Relaxed structures from a DFT study of SiH2Cl2 adsorbed on Si-terminated tetragonal WSi2(112) precovered with 14.5 O per nm²

They can include metastable forms and reference structures, such as a clean host or a free molecule. Learned potentials proposed many of the starting structures, and made any amorphous part.

A slab (Cl2H2O18Si61W24), relaxed in rev-vdW-DF2 with the first 48 atoms held:
107
Lattice="12.8777 0 0 -3.2607 9.6582 0 0 0 27.5" pbc="T T F"
Si 3.079 3.092 6
Si 9.518 3.092 6
Si -0.154 6.311 6
Si 6.285 6.311 6
Si 3.051 9.531 6
Si 9.49 9.531 6
Si 5.51 2.3 6.67
Si 11.949 2.3 6.67
Si 2.276 5.519 6.67
Si 8.715 5.519 6.67
Si -0.957 8.739 6.67
Si 5.482 8.739 6.67
W 1.479 1.485 7.322
W 7.918 1.485 7.322
W 4.685 4.705 7.322
W 11.124 4.705 7.322
W 1.451 7.924 7.322
W 7.89 7.924 7.322
Si 3.887 0.671 7.973
Si 10.326 0.671 7.973
Si 0.654 3.89 7.973
Si 7.093 3.89 7.973
Si 3.86 7.109 7.973
Si 10.299 7.109 7.973
Si 3.085 3.098 8.643
Si 9.524 3.098 8.643
Si -0.148 6.317 8.643
Si 6.29 6.317 8.643
Si 3.057 9.537 8.643
Si 9.496 9.537 8.643
W 5.493 2.283 9.294
W 11.932 2.283 9.294
W 2.26 5.503 9.294
W 8.699 5.503 9.294
W -0.973 8.722 9.294
W 5.465 8.722 9.294
Si 1.462 1.468 9.946
Si 7.901 1.468 9.946
Si 4.668 4.688 9.946
Si 11.107 4.688 9.946
Si 1.435 7.907 9.946
Si 7.874 7.907 9.946
Si 3.893 0.676 10.616
Si 10.332 0.676 10.616
Si 0.66 3.896 10.616
Si 7.099 3.896 10.616
Si 3.866 7.115 10.616
Si 10.304 7.115 10.616
W 3.071 3.092 11.229
W 9.527 3.089 11.203
W -0.145 6.308 11.203
W 6.277 6.312 11.229
W 3.059 9.531 11.205
W 9.484 9.529 11.23
Si 11.868 2.203 12.048
Si 2.196 5.424 12.049
Si 8.684 5.542 12.046
Si 5.4 8.644 12.046
Si -0.988 8.761 12.049
Si 5.47 2.326 12.061
Si 1.581 1.497 12.521
Si 8.034 1.53 12.549
Si 4.784 4.722 12.519
Si 11.243 4.743 12.549
Si 7.99 7.936 12.516
Si 1.563 7.976 12.549
W 10.264 0.62 13.222
W 3.975 0.655 13.194
W 0.598 3.839 13.218
W 7.19 3.875 13.18
W 3.793 7.068 13.221
W 10.396 7.086 13.177
O 5.912 0.601 14.525
O 9.131 3.813 14.513
O -0.543 7.02 14.503
O 0.04 2.835 14.877
O 3.215 6.092 14.88
O 6.425 9.289 14.879
Si 6.519 2.18 14.964
Si 9.719 5.391 14.963
Si 6.982 5.56 15.004
Si 0.035 8.597 14.954
Si -2.701 8.757 14.991
Si 11.751 1.709 15.058
Si 9.331 2.22 15.077
Si 3.761 2.286 15.125
Si 2.075 4.936 15.062
Si -0.349 5.428 15.076
Si 5.27 8.151 15.066
Si 2.847 8.663 15.081
O 12.443 0.274 15.514
O 2.805 3.543 15.542
O 5.98 6.73 15.532
O 7.898 1.905 15.857
O 5.197 2.607 15.893
O 11.094 5.124 15.862
O 8.368 5.808 15.873
O 1.409 8.354 15.868
O -1.323 8.979 15.887
O 10.604 2.206 16.155
O 0.919 5.425 16.156
O 4.117 8.643 16.161
H 3.156 1.365 16.733
Si 2.703 1.329 18.185
Cl 0.808 2.072 18.236
H -0.501 9.595 18.677
Cl 3.994 2.522 19.213

A slab (Cl2H2O18Si61W24), relaxed in rev-vdW-DF2 with the first 48 atoms held:
107
Lattice="12.8777 0 0 -3.2607 9.6582 0 0 0 27.5" pbc="T T F"
Si 3.079 3.092 6
Si 9.518 3.092 6
Si -0.154 6.311 6
Si 6.285 6.311 6
Si 3.051 9.531 6
Si 9.49 9.531 6
Si 5.51 2.3 6.67
Si 11.949 2.3 6.67
Si 2.276 5.519 6.67
Si 8.715 5.519 6.67
Si -0.957 8.739 6.67
Si 5.482 8.739 6.67
W 1.479 1.485 7.322
W 7.918 1.485 7.322
W 4.685 4.705 7.322
W 11.124 4.705 7.322
W 1.451 7.924 7.322
W 7.89 7.924 7.322
Si 3.887 0.671 7.973
Si 10.326 0.671 7.973
Si 0.654 3.89 7.973
Si 7.093 3.89 7.973
Si 3.86 7.109 7.973
Si 10.299 7.109 7.973
Si 3.085 3.098 8.643
Si 9.524 3.098 8.643
Si -0.148 6.317 8.643
Si 6.29 6.317 8.643
Si 3.057 9.537 8.643
Si 9.496 9.537 8.643
W 5.493 2.283 9.294
W 11.932 2.283 9.294
W 2.26 5.503 9.294
W 8.699 5.503 9.294
W -0.973 8.722 9.294
W 5.465 8.722 9.294
Si 1.462 1.468 9.946
Si 7.901 1.468 9.946
Si 4.668 4.688 9.946
Si 11.107 4.688 9.946
Si 1.435 7.907 9.946
Si 7.874 7.907 9.946
Si 3.893 0.676 10.616
Si 10.332 0.676 10.616
Si 0.66 3.896 10.616
Si 7.099 3.896 10.616
Si 3.866 7.115 10.616
Si 10.304 7.115 10.616
W 3.069 3.092 11.226
W 9.529 3.08 11.201
W -0.149 6.311 11.205
W 6.27 6.316 11.229
W 3.059 9.528 11.207
W 9.486 9.522 11.214
Si 5.474 2.327 12.04
Si 8.674 5.536 12.036
Si -0.999 8.762 12.045
Si 11.886 2.201 12.063
Si 2.196 5.431 12.054
Si 5.397 8.671 12.075
Si 1.558 1.513 12.52
Si 4.768 4.73 12.522
Si 11.234 4.729 12.543
Si 7.992 7.937 12.537
Si 1.558 7.97 12.549
Si 8.049 1.512 12.553
W 10.33 0.605 13.243
W 3.966 0.666 13.172
W 0.603 3.867 13.218
W 7.176 3.864 13.175
W 3.796 7.079 13.229
W 10.378 7.069 13.162
O 5.87 0.593 14.519
O 9.083 3.784 14.515
O -0.617 7.06 14.546
Si 9.671 5.371 14.94
O 3.185 6.127 14.912
Si -0.037 8.656 14.933
Si -2.801 8.761 14.911
Si 11.696 1.889 15.036
Si 6.469 2.171 14.954
Si 3.742 2.369 14.976
O 0.018 2.958 14.971
Si 6.932 5.577 14.95
O 6.343 9.37 14.959
O 12.25 0.329 15.057
Si 9.27 2.18 15.079
Si 2.034 4.987 15.067
Si -0.392 5.456 15.079
Si 5.213 8.219 15.086
Si 2.777 8.653 15.092
O 5.926 6.761 15.445
O 2.743 3.548 15.489
O 11.046 5.123 15.85
O 8.311 5.805 15.835
O -1.432 9.144 15.765
O 7.838 1.885 15.862
O 5.12 2.606 15.861
O 1.322 8.382 15.864
O 10.543 2.223 16.173
O 0.874 5.454 16.166
O 4.034 8.63 16.188
Cl 9.112 8.173 17.699
Cl 0.689 1.667 18.088
H -1.084 8.874 18.58
Si -2.457 9.39 18.767
H -2.924 9.353 20.171

A slab (Cl2H2O18Si61W24), relaxed in rev-vdW-DF2 with the first 48 atoms held:
107
Lattice="12.8777 0 0 -3.2607 9.6582 0 0 0 27.5" pbc="T T F"
Si 3.079 3.092 6
Si 9.518 3.092 6
Si -0.154 6.311 6
Si 6.285 6.311 6
Si 3.051 9.531 6
Si 9.49 9.531 6
Si 5.51 2.3 6.67
Si 11.949 2.3 6.67
Si 2.276 5.519 6.67
Si 8.715 5.519 6.67
Si -0.957 8.739 6.67
Si 5.482 8.739 6.67
W 1.479 1.485 7.322
W 7.918 1.485 7.322
W 4.685 4.705 7.322
W 11.124 4.705 7.322
W 1.451 7.924 7.322
W 7.89 7.924 7.322
Si 3.887 0.671 7.973
Si 10.326 0.671 7.973
Si 0.654 3.89 7.973
Si 7.093 3.89 7.973
Si 3.86 7.109 7.973
Si 10.299 7.109 7.973
Si 3.085 3.098 8.643
Si 9.524 3.098 8.643
Si -0.148 6.317 8.643
Si 6.29 6.317 8.643
Si 3.057 9.537 8.643
Si 9.496 9.537 8.643
W 5.493 2.283 9.294
W 11.932 2.283 9.294
W 2.26 5.503 9.294
W 8.699 5.503 9.294
W -0.973 8.722 9.294
W 5.465 8.722 9.294
Si 1.462 1.468 9.946
Si 7.901 1.468 9.946
Si 4.668 4.688 9.946
Si 11.107 4.688 9.946
Si 1.435 7.907 9.946
Si 7.874 7.907 9.946
Si 3.893 0.676 10.616
Si 10.332 0.676 10.616
Si 0.66 3.896 10.616
Si 7.099 3.896 10.616
Si 3.866 7.115 10.616
Si 10.304 7.115 10.616
W 3.071 3.09 11.228
W 9.527 3.09 11.204
W -0.145 6.306 11.203
W 6.277 6.311 11.229
W 3.058 9.531 11.205
W 9.481 9.53 11.229
Si 11.865 2.206 12.048
Si 8.683 5.544 12.047
Si 5.402 8.644 12.047
Si -0.99 8.76 12.047
Si 5.473 2.323 12.055
Si 2.198 5.421 12.057
Si 1.578 1.498 12.521
Si 8.032 1.531 12.549
Si 4.78 4.722 12.517
Si 11.243 4.743 12.549
Si 7.987 7.939 12.516
Si 1.567 7.968 12.549
W 3.976 0.648 13.186
W 10.262 0.625 13.223
W 0.601 3.834 13.226
W 7.188 3.877 13.179
W 3.801 7.069 13.218
W 10.392 7.089 13.179
O 5.905 0.604 14.529
O 9.122 3.814 14.514
O -0.549 7.023 14.501
O 0.007 2.857 14.891
O 3.233 6.099 14.898
O 6.427 9.292 14.882
Si 6.502 2.187 14.959
Si 3.752 2.313 15.033
Si 9.712 5.393 14.964
Si 6.977 5.561 15.006
Si 0.038 8.602 14.961
Si -2.7 8.773 14.998
Si 11.734 1.714 15.067
Si 9.313 2.221 15.082
Si 2.068 4.977 15.05
Si -0.36 5.432 15.07
Si 5.271 8.156 15.068
Si 2.85 8.665 15.083
O 2.731 3.516 15.439
O 12.447 0.292 15.529
O 5.978 6.733 15.533
O 7.875 1.915 15.861
O 5.152 2.633 15.85
O 11.088 5.122 15.862
O 8.363 5.808 15.877
O 1.414 8.341 15.86
O -1.317 8.997 15.873
O 10.581 2.201 16.163
O 0.911 5.437 16.152
O 4.119 8.65 16.162
Cl 3.011 1.46 18.034
H 0.993 3.529 18.122
Cl 3.599 4.771 18.43
Si 2.276 3.243 18.799
H 2.161 3.06 20.264

A slab (Cl2H2O18Si61W24), relaxed in rev-vdW-DF2 with the first 48 atoms held:
107
Lattice="12.8777 0 0 -3.2607 9.6582 0 0 0 27.5" pbc="T T F"
Si 3.079 3.092 6
Si 9.518 3.092 6
Si -0.154 6.311 6
Si 6.285 6.311 6
Si 3.051 9.531 6
Si 9.49 9.531 6
Si 5.51 2.3 6.67
Si 11.949 2.3 6.67
Si 2.276 5.519 6.67
Si 8.715 5.519 6.67
Si -0.957 8.739 6.67
Si 5.482 8.739 6.67
W 1.479 1.485 7.322
W 7.918 1.485 7.322
W 4.685 4.705 7.322
W 11.124 4.705 7.322
W 1.451 7.924 7.322
W 7.89 7.924 7.322
Si 3.887 0.671 7.973
Si 10.326 0.671 7.973
Si 0.654 3.89 7.973
Si 7.093 3.89 7.973
Si 3.86 7.109 7.973
Si 10.299 7.109 7.973
Si 3.085 3.098 8.643
Si 9.524 3.098 8.643
Si -0.148 6.317 8.643
Si 6.29 6.317 8.643
Si 3.057 9.537 8.643
Si 9.496 9.537 8.643
W 5.493 2.283 9.294
W 11.932 2.283 9.294
W 2.26 5.503 9.294
W 8.699 5.503 9.294
W -0.973 8.722 9.294
W 5.465 8.722 9.294
Si 1.462 1.468 9.946
Si 7.901 1.468 9.946
Si 4.668 4.688 9.946
Si 11.107 4.688 9.946
Si 1.435 7.907 9.946
Si 7.874 7.907 9.946
Si 3.893 0.676 10.616
Si 10.332 0.676 10.616
Si 0.66 3.896 10.616
Si 7.099 3.896 10.616
Si 3.866 7.115 10.616
Si 10.304 7.115 10.616
W 3.071 3.092 11.229
W 9.527 3.088 11.203
W -0.148 6.312 11.206
W 6.277 6.31 11.229
W 3.061 9.528 11.203
W 9.483 9.53 11.229
Si 5.479 2.323 12.045
Si 2.195 5.425 12.045
Si 8.683 5.542 12.049
Si 5.401 8.642 12.049
Si 11.868 2.202 12.053
Si -0.996 8.764 12.061
Si 1.578 1.502 12.518
Si 8.039 1.522 12.549
Si 4.784 4.717 12.516
Si 7.99 7.936 12.52
Si 1.568 7.969 12.548
Si 11.234 4.755 12.55
W 10.272 0.615 13.224
W 3.986 0.657 13.177
W 0.588 3.851 13.218
W 7.189 3.866 13.176
W 3.798 7.059 13.222
W 10.385 7.094 13.197
O 5.924 0.593 14.512
O 9.134 3.799 14.497
O -0.558 7.043 14.527
O 0.016 2.873 14.886
O 3.218 6.069 14.879
O 6.441 9.28 14.885
Si 6.513 2.172 14.962
Si 3.777 2.34 15.004
Si 9.704 5.381 14.957
Si 6.967 5.539 14.996
Si 0.051 8.623 14.955
Si 11.744 1.73 15.063
Si 9.322 2.212 15.077
Si 2.065 4.929 15.064
Si -0.358 5.442 15.069
Si 5.28 8.148 15.065
Si -2.704 8.738 15.102
Si 2.86 8.658 15.078
O 12.451 0.312 15.507
O 2.777 3.51 15.535
O 5.977 6.718 15.524
O 7.888 1.904 15.86
O 5.163 2.587 15.874
O 11.084 5.134 15.866
O 8.347 5.755 15.874
O 1.424 8.346 15.857
O -1.277 9.064 15.874
O 10.59 2.213 16.158
O 0.909 5.421 16.156
O 4.129 8.643 16.158
H -0.691 7.054 17.918
Cl 9.418 7.921 17.886
Si -1.903 6.813 18.73
H 10.531 5.405 18.796
Cl -1.592 7.519 20.628

A slab (Cl2H2O18Si61W24), relaxed in rev-vdW-DF2 with the first 48 atoms held:
107
Lattice="12.8777 0 0 -3.2607 9.6582 0 0 0 27.5" pbc="T T F"
Si 3.079 3.092 6
Si 9.518 3.092 6
Si -0.154 6.311 6
Si 6.285 6.311 6
Si 3.051 9.531 6
Si 9.49 9.531 6
Si 5.51 2.3 6.67
Si 11.949 2.3 6.67
Si 2.276 5.519 6.67
Si 8.715 5.519 6.67
Si -0.957 8.739 6.67
Si 5.482 8.739 6.67
W 1.479 1.485 7.322
W 7.918 1.485 7.322
W 4.685 4.705 7.322
W 11.124 4.705 7.322
W 1.451 7.924 7.322
W 7.89 7.924 7.322
Si 3.887 0.671 7.973
Si 10.326 0.671 7.973
Si 0.654 3.89 7.973
Si 7.093 3.89 7.973
Si 3.86 7.109 7.973
Si 10.299 7.109 7.973
Si 3.085 3.098 8.643
Si 9.524 3.098 8.643
Si -0.148 6.317 8.643
Si 6.29 6.317 8.643
Si 3.057 9.537 8.643
Si 9.496 9.537 8.643
W 5.493 2.283 9.294
W 11.932 2.283 9.294
W 2.26 5.503 9.294
W 8.699 5.503 9.294
W -0.973 8.722 9.294
W 5.465 8.722 9.294
Si 1.462 1.468 9.946
Si 7.901 1.468 9.946
Si 4.668 4.688 9.946
Si 11.107 4.688 9.946
Si 1.435 7.907 9.946
Si 7.874 7.907 9.946
Si 3.893 0.676 10.616
Si 10.332 0.676 10.616
Si 0.66 3.896 10.616
Si 7.099 3.896 10.616
Si 3.866 7.115 10.616
Si 10.304 7.115 10.616
W 3.065 3.096 11.229
W 9.524 3.091 11.205
W -0.147 6.309 11.206
W 6.28 6.303 11.214
W 3.062 9.519 11.201
W 9.48 9.53 11.226
Si 5.468 2.316 12.035
Si 8.673 5.543 12.045
Si -0.992 8.766 12.04
Si 11.868 2.212 12.054
Si 2.191 5.452 12.075
Si 5.419 8.64 12.063
Si 1.562 1.511 12.522
Si 8.028 1.51 12.543
Si 4.786 4.717 12.537
Si 11.23 4.75 12.549
Si 7.969 7.952 12.52
Si 1.583 7.951 12.553
W 3.97 0.644 13.175
W 10.275 0.648 13.218
W 7.173 3.849 13.162
W 0.59 3.86 13.229
W 3.863 7.044 13.243
W 10.377 7.105 13.172
O 5.878 0.564 14.515
O 9.055 3.841 14.546
O -0.597 7.032 14.519
Si 6.465 2.151 14.94
O -0.021 2.908 14.912
Si 9.635 5.437 14.933
Si 6.871 5.541 14.912
Si 3.725 2.357 14.95
O 3.137 6.151 14.959
Si 5.23 8.328 15.036
Si 0.003 8.609 14.954
Si -2.724 8.808 14.976
O 6.429 9.397 14.971
Si 11.706 1.767 15.067
Si 9.28 2.237 15.078
Si 2.007 5 15.086
Si -0.429 5.434 15.092
O 5.784 6.768 15.057
Si 2.804 8.618 15.079
O 2.72 3.542 15.445
O 12.416 0.329 15.489
O 7.84 1.904 15.849
O 5.104 2.584 15.835
O 8.241 5.925 15.765
O 10.994 5.162 15.864
O 1.371 8.324 15.862
O -1.346 9.045 15.862
O 10.546 2.234 16.166
O 0.828 5.41 16.188
O 4.077 8.663 16.172
Cl 5.906 4.948 17.697
Cl 7.092 8.104 18.089
H 8.585 5.656 18.58
Si 7.211 6.169 18.766
H 6.742 6.13 20.17
